First-principles data

r2SCAN predicts that Sc9B3In2Sn (P-3m1) has a calculated density of 4.257 g/cc, an average nearest-neighbor distance ⟨dNN⟩ of 2.529 Å, a lattice parameter along the a axis of 6.612 Å, a lattice parameter c of 8.092 Å, a mean bond length at the In site for 12-fold coordination of 3.304 Å and a mean bond length at the Sn site for 12-fold coordination of 3.308 Å. PBE predicts that a neutral Os vacancy in A15 Nb3Os (Pm-3n) (32-atom cell, Nb-rich) has an energy of formation of 3.35 eV. PBEsol gives the SnSiO4(100) surface (Pmn21) (t_film = 7.4 Å) a CBM depth below vacuum of 5.91 eV. r2SCAN predicts that the Heusler VMn2Al(110) surface (Fm-3m) (t_film = 8.1 Å) (remark: doubtful) has a work function of 4.87 eV.